Crystal & Symmetry & Functional & Result \\
\hline
Ca2Au3AlGe4 & P-4m2 & r²SCAN & worst-axis resistivity scaling figure of merit ρ$_{0}$ × λ 54.9 ×10⁻¹⁶ Ω m² \\
samarium copper antimonide (SmCuSb$_{2}$) & P4/nmm & r²SCAN & worst-axis resistivity scaling figure of merit ρ$_{0}$ × λ 78.9 ×10⁻¹⁶ Ω m² \\
La3AuIn2 & P4/mmm & r²SCAN & worst-axis resistivity scaling figure of merit ρ$_{0}$ × λ 20.2 ×10⁻¹⁶ Ω m²; transport spin polarization P$_{t}$ -11 % \\
Al9 Fe4 Si6 Tb1 & #137 & r²SCAN & worst-axis resistivity scaling figure of merit ρ$_{0}$ × λ 464 ×10⁻¹⁶ Ω m² \\